Simulation summary

Q: What does r2SCAN+rVV10 give for BPH$_{4}$ (space group Amm2)?
A: The formation enthalpy is -0.17 eV per atom.

Task: estimate the r2SCAN+U result for Ta$_{2}$TiO$_{6}$ (space group P4$_{2}$/mnm) (nonmagnetic calculation).
Answer: calculated E$_{g}$ 0.07 eV

Q: What does anisotropic Eliashberg theory in r2SCAN give for SrNi2Si (space group R-3m)?
A: The anisotropic Eliashberg T$_{c}$ (r2SCAN) is 0.0 K.

Task: estimate the DD-r2SCANH with spin-orbit coupling result for BiSrCs (space group P4/nmm).
Answer: calculated E$_{g}$ 1.49 eV

Task: estimate the DFT (r2SCAN) result for OsTm$_{3}$ (space group Pnma).
Answer: mass density 11.56 g cm⁻³ and total density of states (TDOS) at E$_{F}$ 0.61 per eV per atom

Q: What does phonons at Γ and the response to a field (r2SCAN) give for Li2SrZr2N4 (space group R-3m) (temperature: 300, bands: hse06, carriers: electrons, doping: 19)?
A: The AMSET input static dielectric constant ε$_{0}$ is 59.4 and the effective polar phonon frequency in energy units is 70 meV.

Q: What does AMSET without the carriers' screening of phonons (r2SCAN's bands fitted to HSE06's, with spin-orbit coupling) give for CuTeCl$_{5}$ (space group P4/n)?
A: The electron mobility at 300 K (AMSET) is 14 cm²/(V s), the (S²σ)_max (n-type, T = 300 K, AMSET) is 5.1 μW/(cm K²), the Seebeck coefficient calculated with AMSET at 300 K and an electron concentration of 10¹⁹ cm⁻³ is -347 μV K⁻¹, the peak dimensionless figure of merit for electron carriers at 300 K with an assumed phonon thermal conductivity κ$_{ph}$ is 0.13, the electron mobility μ$_{e}$ at 300 K along the second-highest-mobility axis (AMSET) is 2 cm²/(V s) and the electron POP scattering rate at 300 K (undoped crystal) is 207.1 per ps.

Q: What does r2SCAN+rVV10 give for ZrAl$_{2}$MgDy$_{4}$O$_{12}$ (space group P-1)?
A: The mass density is 7.59 g cm⁻³.

Q: What does r2SCAN+D4 give for ordered Hf$_{0.5}$Zr$_{0.5}$ (space group R-3m)?
A: The compression modulus is 97 GPa.

Q: What does DFT (r2SCAN) give for AlMgCaSiP (space group P3m1)?
A: The volume per atom is 21.3 Å³ per atom.

Task: estimate the r2SCAN+rVV10 result for Tl2Hg5Te8 (space group I-4m2).
Answer: mass density 7.64 g cm⁻³, E$_{compound}$ − E$_{competing}$ phases 32 meV per atom, energy of cohesion 2.05 eV per atom and total density of states (TDOS) at E$_{F}$ 0.01 per eV per atom

Task: estimate the DFT (r2SCAN) result for Cd$_{3}$Te$_{2}$S (100) (space group Cmc2$_{1}$).
Answer: surface formation energy 0.25 J/m2

Q: What does DFT (r2SCAN) give for Li6Pd5As (space group C2/m)?
A: The volume per atom is 13.7 Å³ per atom.

Q: What does Boltzmann equation in the hybrid HSE06 give for B8 MgTe (temperature: 300)?
A: The average κ$_{L}$ at 300 K (HSE06, BTE) is 2.54 W m-1 K-1, the HSE06 Boltzmann-transport lattice thermal conductivity κ$_{l}$ along the poorest-conducting direction at 300 K is 2.17 W m-1 K-1, the HSE06 Boltzmann-transport lattice thermal conductivity anisotropy (highest/lowest direction) at 300 K is 1.51, the mean relative phonon linewidth at 300 K (BTE, HSE06) is 5.41 % and the κ$_{C}$/(κ$_{P}$ + κ$_{C}$) at 300 K (phonon BTE, HSE06) is 5.52 %.

Task: estimate the DFT (r2SCAN) result for SnAg$_{3}$ (space group P6$_{3}$/mmc).
Answer: rms Fermi velocity 10.44 10⁵ m/s, a-axis plasma frequency 6.11 eV, unscreened plasma frequency along b 6.11 eV and unscreened plasma frequency along c 6.51 eV

Task: estimate the Boltzmann equation in r2SCAN+U, with Mg's mass set to 58.7 result for Pt$_{2}$NiMgO$_{6}$ (space group R3) (temperature: 300, mass of: Mg, mass: 58.7) (remark: without scattering by spins).
Answer: orientation-averaged phonon thermal conductivity at 300 K from the Boltzmann transport equation using r²SCAN+U and a modified mass for one element 20.04 W m-1 K-1, largest principal value of the r2SCAN+U BTE lattice thermal conductivity tensor at 300 K after mass substitution on one element 23.19 W m-1 K-1, lattice thermal conductivity along the least conductive direction at 300 K (BTE, r2SCAN+U, atomic mass of one element modified) 13.74 W m-1 K-1, lattice thermal conductivity anisotropy ratio κ$_{max}$/κ$_{min}$ at 300 K (BTE, r2SCAN+U, one element's mass changed) 1.69, average κ$_{L}$ without isotope scattering at 300 K (r2SCAN+U BTE, one element's mass changed) 20.31 W m-1 K-1 and κ$_{lat}$(300 K) along the a axis from the BTE with r2SCAN+U force constants and mass substitution on one element 23.19 W m-1 K-1

Q: What does r2SCAN+rVV10 give for BeSeO$_{4}$ (space group C222$_{1}$)?
A: The formation enthalpy is -1.46 eV per atom.
As measured, BeSeO4 (phase not stated) has a formation enthalpy of -890.36 kJ/mol (298.15 K).

Task: estimate the r2SCAN+rVV10 result for Ge$_{2}$Te$_{3}$ (space group P-31m).
Answer: compression modulus 32 GPa

Q: What does DFT (r2SCAN) give for SnAl$_{3}$Ga$_{2}$Ir$_{12}$Sc$_{6}$ (space group P4/mmm)?
A: The volume per atom is 15.2 Å³ per atom.

Q: What does r2SCAN, harmonic give for Cu$_{3}$Pd$_{2}$ (space group I4/mmm)?
A: The minimum optical phonon frequency at q = 0 (r2SCAN, imaginary given as negative) is 117 cm-1, the frequency of the top phonon branch at Γ at the r2SCAN level, ignoring LO-TO splitting is 225 cm-1, the DFT (r2SCAN) frequency of the lowest-lying period-doubling lattice mode (imaginary taken as negative) is 33 cm-1, the frequency of the leading phonon instability in r²SCAN (negative, 0 if no mode is unstable) is 0 cm-1, the r²SCAN maximum phonon frequency ω$_{max}$ is 242 cm-1 and the centre of gravity of the r²SCAN vibrational density of states is 157 cm-1.

Task: estimate the r2SCAN+rVV10 result for SrSe$_{3}$ (space group P-42$_{1}$m) (temperature: 300).
Answer: largest principal value of the r2SCAN BTE lattice thermal conductivity tensor at 300 K 1.16 W m-1 K-1, isotopically pure average lattice thermal conductivity at 300 K (r2SCAN, BTE) 1.15 W m-1 K-1, four-phonon contribution to the total scattering rate of heat-carrying phonons at 300 K (BTE, r2SCAN) 8.7 %, mean free path above which phonons carry half of the heat at 300 K (Boltzmann transport, r²SCAN) 9.1 nm, lattice thermal conductivity along the a axis at 300 K from the Boltzmann transport equation with r2SCAN 1.13 W m-1 K-1 and r2SCAN lattice thermal conductivity κ$_{L}$ in the b direction at 300 K from the phonon Boltzmann equation 1.13 W m-1 K-1

Q: What does the Bethe-Salpeter equation (on r2SCAN's bands) give for AgNa$_{5}$P$_{6}$O$_{18}$ (space group P1) (gap: G0W0)?
A: The E$_{b}$^BSE (lowest singlet exciton) is 2.295 eV, the E(first non-dark singlet) − E(S$_{1}$) is 0.000 meV and the ΔE$_{ST}$ is 557.6 meV.

Q: What does HSEsol give for CdTiO3 (space group Pna21)?
A: The net spin moment is 0.00 μB/atom.

Q: What does hybrid DFT (HSE06) give for SnMg$_{2}$GeP$_{4}$ (space group I-4)?
A: The net spin moment is 0.00 μB/atom.